crystal  symmetry  system  functional  result
Cs2SiCl5F  I4mm  -  DFT-LDA  electron band mass 0.69 mₑ
In3P2As  No. 119  neutral native phosphorus interstitial, 30-site supercell  GGA-PBE  largest displacement of a host atom 0.970 Å
SiO2  -  (001)-oriented film, thickness of about 9 Å, with substitution of the outermost O by Se  r²SCAN  electron affinity 3.93 eV
W4Ni3  No. 42  manganese incorporated on the tungsten sublattice (site 4 of 4), 25% Mn-doped  GGA-PBE  density of states N(E) averaged over approximately EF ± 0.4 eV 0.918 states/eV per atom; spin polarisation of the electronic states near the Fermi level -6.26 %; net spin magnetisation per cell 2.617 μB; maximum local spin moment 2.408 μB
CrCo  -  (110) film, about 9 Å thick ({100} on the underlying cubic axes)  GGA-PBE  workfunction 4.36 eV
YNbO4  P21  (001) surface, 15.8 Å film  GGA-PBE  electron affinity 0.91 eV
Ti3GeO8  No. 156  -  DFT-LDA  mean atomic volume 22.7 A^3/atom
hexagonal close-packed Rh (10-11) surface  -  12.3 Å thick film  GGA-PBE  density of states N(E) averaged over approximately EF ± 0.2 eV 1.684 states/eV per atom
ε-In2S3 (0001) surface  -  11.9 Å thick film  PBEsol+D3(BJ)  electron affinity 5.93 eV
SrHBr (100) surface  No. 129  8.4 Å thick film  r²SCAN  surface formation energy 0.49 J/m²
In3Ga2AlP6  No. 156  neutral vacant gallium site (site 1 of 2), relative to the pure elements, supercell of 36 atoms  GGA-PBE  formation enthalpy 4.33 eV
Ga2AlAsSb2  P3m1  (11-20) surface, 4.3 Å film  HSEsol  electron affinity 3.63 eV